PBEsol+DMFT gives cubic TiRuIrIn [F4̄3m, cubic] a max. long-lived d moment (PM state) of 0.047 Bohr magnetons, a maximum equal-time d-shell moment of 1.504 Bohr magnetons and a mass enhancement m*/m of 1.123.
PBEsol+DMFT gives Au2Pd2SnSb [I4mm] a max. long-lived d moment (PM state) of 0.020 Bohr magnetons, a maximum equal-time d-shell moment of 0.661 Bohr magnetons and a mass enhancement m*/m of 1.013.
PBEsol+DMFT predicts that tetragonal BaNi₂P₂ [I4/mmm, tetragonal] (at a pressure of 4.5 GPa) has a max. long-lived d moment (PM state) of 0.061 Bohr magnetons, a maximum equal-time d-shell moment of 1.006 Bohr magnetons and a mass enhancement m*/m of 1.171.
PBEsol+DMFT predicts that tetragonal Cr₂IrAu₅ [I4/mmm, tetragonal] has a max. long-lived d moment (PM state) of 4.306 Bohr magnetons and a maximum equal-time d-shell moment of 4.396 Bohr magnetons.
PBEsol+DMFT gives tetragonal YNi₂Al [P4/mmm, tetragonal] a max. long-lived d moment (PM state) of 0.040 Bohr magnetons, a maximum equal-time d-shell moment of 0.983 Bohr magnetons and a mass enhancement m*/m of 1.164.
PBEsol+DMFT gives W3VSe4Te4 [Pmm2] a max. long-lived d moment (PM state) of 0.451 Bohr magnetons, a maximum equal-time d-shell moment of 1.895 Bohr magnetons and a mass enhancement m*/m of 1.323.
PBEsol+DMFT predicts that orthorhombic WVSiGe₃ [Amm2, orthorhombic] has a max. long-lived d moment (PM state) of 0.244 Bohr magnetons, a maximum equal-time d-shell moment of 1.859 Bohr magnetons and a mass enhancement m*/m of 1.190.
PBEsol+DMFT gives orthorhombic NbPt₂ [Immm, orthorhombic] (sheared by +4.5% between the [100] and [001] axes) a max. long-lived d moment (PM state) of 0.096 Bohr magnetons, a maximum equal-time d-shell moment of 1.721 Bohr magnetons and a mass enhancement m*/m of 1.060.
PBEsol+DMFT gives hexagonal MnIn [P6/mmm, hexagonal] a max. long-lived d moment (PM state) of 3.433 Bohr magnetons and a maximum equal-time d-shell moment of 3.598 Bohr magnetons.
PBEsol+DMFT predicts that TiTaCr4 [F-43m] (-2% biaxial strain in the (110) plane) has a max. long-lived d moment (PM state) of 0.142 Bohr magnetons, a maximum equal-time d-shell moment of 1.971 Bohr magnetons and a mass enhancement m*/m of 1.209.
PBEsol+DMFT predicts that cubic Gd₃CoSn [Pm3̄m, cubic] has a max. long-lived d moment (PM state) of 0.000 Bohr magnetons, a maximum equal-time d-shell moment of 1.345 Bohr magnetons and a mass enhancement m*/m of 1.030.
PBEsol+DMFT gives cubic TiRuTe [F4̄3m, cubic] a max. long-lived d moment (PM state) of 0.053 Bohr magnetons and a maximum equal-time d-shell moment of 1.555 Bohr magnetons.